1. all-amorphous HfO₂-on-Al₂O₃ stack, Hf atom (bonded to 8 O at 2.03 to 2.76 Å; 2.3 Å into the amorphous HfO2 from the interface) in a stack: HSE06 ΔSCF (remark: atoms' shifts narrowly missed their lab check; one small model of the interface; the frozen core made Hf's shifts 21% too large in test molecules) Hf 4f CLS vs. mean BE inside a-HfO₂ 0.42 eV
2. monoclinic hafnium oxide in P2₁/c, hydrogen at an interstitial site, charge +1, atom: Hf with 7 O at 2.07 to 2.18 Å and 1 H at 2.35 Å, 2.3 Å from the defect: r²SCAN ΔSCF (remark: such values missed their lab check, which had only other elements; the frozen core may make Hf's shifts 10 to 20% too large) Hf 4f core-level shift relative to the perfect crystal 0.37 eV, Hf 4f initial-state CLS vs. defect-free bulk 0.36 eV, core-hole screening component of the hafnium 4f XPS chemical shift vs. the defect-free crystal 0.01 eV